Calculated properties

r²SCAN+rVV10 predicts that the polar orthorhombic Pca21 phase of HfO$_2$ codoped with nitrogen on 1.56% and fluorine on 1.56% of the anion sites (stress-free conditions, Hf$_{32}$O$_{62}$NF computational cell, concerted polarization reversal of the whole cell via the tetragonal state) has a mean travel of the anions relative to the cations of 0.565 Å and an effective charge of an anion over its travel of -1.91 e. r²SCAN+rVV10 gives wurtzite ZnS with 16.7% Cd on the cation sublattice (zero stress, one Zn$_{40}$Cd$_8$S$_{48}$ SQS supercell, coherent switching path through the planar layered-hexagonal structure) a mean travel of the anions relative to the cations of 1.583 Å and an effective charge of an anion over its travel of -1.98 e. r²SCAN+rVV10 predicts that Sr/Hf co-substituted wurtzite AlN with cation-site fractions of 8.33% Sr and 8.33% Hf (zero stress, one Al$_{40}$Sr$_4$Hf$_4$N$_{48}$ SQS supercell, coherent switching path through the planar layered-hexagonal structure) has a mean travel of the anions relative to the cations of 1.172 Å and an effective charge of an anion over its travel of -2.99 e. r²SCAN+rVV10 predicts that polar orthorhombic (Pca21) Hf$_{0.5}$Zr$_{0.5}$O$_2$ with Mg on 6.25% of the cation sites and compensating vacancies on 3.12% of the O sites (ε = 0% (biaxial), (111) film, Hf$_{15}$Zr$_{15}$Mg$_2$O$_{62}$ SQS supercell, uniform P reversal along the tetragonal-mediated path) (remark: the tetragonal structure is distorted) has a mean travel of the anions relative to the cations of 0.496 Å and an effective charge of an anion over its travel of -1.98 e.